With r2SCAN+rVV10, we obtain for C20H26CoF8N4O10 (P-1) a bulk over shear modulus of 2.62, a longitudinal sound speed of 3.91 km/s, a transverse sound speed of 1.97 km/s, a mean sound speed of 2.21 km/s, a Debye temperature of 310 K and a minimum lattice thermal conductivity of 0.97 W/(m K).
Calculations on MgAg2Zn (I-4m2) with DFT-r2SCAN (remark: metallic, and in good metals electrons carry most of the heat) yield a bulk over shear modulus of 3.20, a longitudinal sound speed of 3.99 km/s, a transverse sound speed of 1.88 km/s, a mean sound speed of 2.11 km/s, a Debye temperature of 246 K and a minimum lattice thermal conductivity of 0.66 W/(m K).
With DFT-r2SCAN, we obtain for ε-Cu15Si4 (remark: metallic, and in good metals electrons carry most of the heat) a bulk over shear modulus of 2.63, a longitudinal sound speed of 5.56 km/s, a transverse sound speed of 2.79 km/s, a mean sound speed of 3.13 km/s, a Debye temperature of 411 K and a minimum lattice thermal conductivity of 1.2 W/(m K).
Calculations on ScGeMoO6 (P42nm) with r2SCAN+U yield a bulk over shear modulus of 2.05, a longitudinal sound speed of 8.51 km/s, a transverse sound speed of 4.63 km/s, a mean sound speed of 5.16 km/s, a Debye temperature of 696 K and a minimum lattice thermal conductivity of 2.0 W/(m K).
Calculations on RuSc2 (I4/mmm) with DFT-r2SCAN (remark: metallic, and in good metals electrons carry most of the heat) yield a bulk over shear modulus of 1.75, a longitudinal sound speed of 5.36 km/s, a transverse sound speed of 3.05 km/s, a mean sound speed of 3.39 km/s, a Debye temperature of 373 K and a minimum lattice thermal conductivity of 0.87 W/(m K).
Calculations on CsSr2Br5 (Immm) with r2SCAN+rVV10 yield a bulk over shear modulus of 2.02, a longitudinal sound speed of 2.97 km/s, a transverse sound speed of 1.62 km/s, a mean sound speed of 1.81 km/s, a Debye temperature of 164 K and a minimum lattice thermal conductivity of 0.32 W/(m K).
With r2SCAN+rVV10, we obtain for C6H6CoN8O4 (C2/c) a bulk over shear modulus of 1.82, a longitudinal sound speed of 4.92 km/s, a transverse sound speed of 2.77 km/s, a mean sound speed of 3.08 km/s, a Debye temperature of 432 K and a minimum lattice thermal conductivity of 1.3 W/(m K).
With r2SCAN+U, we obtain for VP4O12 (P21) a bulk over shear modulus of 1.24, a longitudinal sound speed of 4.99 km/s, a transverse sound speed of 3.11 km/s, a mean sound speed of 3.43 km/s, a Debye temperature of 419 K and a minimum lattice thermal conductivity of 1.0 W/(m K).